DFT results

Q: What does GGA-PBEsol give for a Si dopant on an As site in TaNbCAs in #164 (on 1 of 8 sublattice sites)?
A: The density of states within about 0.4 eV of the Fermi level is 0.330 states/eV per atom.